Simulation summary

Calculations on TaWS$_{2}$Te$_{2}$ in P3m1, No. 156 with LDA (remark: doubtful: it includes the strain energy of another functional's geometry) yield a formation energy from the elements of -0.6 eV per atom.
Calculations on YHfTi2N4 in P2/m with r²SCAN yield a crystallographic density D$_{x}$ of 7.794 g/cc, an average nearest-neighbour interatomic distance of 2.189 angstrom, an a of 5.449 angstrom, a b-axis length of 3.157 angstrom, a lattice parameter c of 5.505 angstrom and a cell angle beta (conventional cell) of 109.4 degrees.